DFT results

Within r2SCAN+U, Mg₂MnAsO₆ in P1 is found to have an rms vibrational amplitude of Mg in the a direction at 298 K of 0.067 Å, a u_rms(Mg) along b at 298 K of 0.067 Å, an rms vibrational amplitude of magnesium in the c direction at 298 K of 0.071 Å, an rms vibrational amplitude of Mn in the a direction at 298 K of 0.055 Å, a u_rms(Mn) along b at 298 K of 0.058 Å and an rms vibrational amplitude of manganese in the c direction at 298 K of 0.056 Å.
Within r2SCAN+rVV10, Pd(NO₃)₂ in P2₁/c is found to have a dNN(N–O) of 1.21 Å and a dNN(Pd–O) of 2.01 Å.
Within r2SCAN+U, Ca₂TaWO₆ in P2₁/c is found to have an rms vibrational amplitude of Ca in the a direction at 298 K of 0.082 Å, a u_rms(Ca) along b at 298 K of 0.079 Å, an rms vibrational amplitude of calcium in the c direction at 298 K of 0.087 Å, an rms vibrational amplitude of Ta in the a direction at 298 K of 0.054 Å, a u_rms(Ta) along b at 298 K of 0.053 Å and an rms vibrational amplitude of tantalum in the c direction at 298 K of 0.055 Å.
Within r2SCAN+rVV10, BaSrSiS₄ in P2₁/m is found to have a ΔEf of -1.89 eV atom⁻¹.